compound	symmetry	method	result
Ga2InN3	Immm	DFT-PBE	density 7.508 g/cm³; nearest-neighbor distance averaged over all atoms 2.140 Å; lattice constant a 3.114 Å; lattice parameter b 4.470 Å; lattice constant c 9.414 Å; mean Ga-site bond distance (CN = 6) 2.188 Å
MnBC	P-6m2	DFT-PBE	density 5.252 g/cm³; nearest-neighbor distance averaged over all atoms 1.882 Å; lattice constant a 2.776 Å; lattice constant c 3.685 Å; mean Mn-site bond distance (CN = 12) 2.442 Å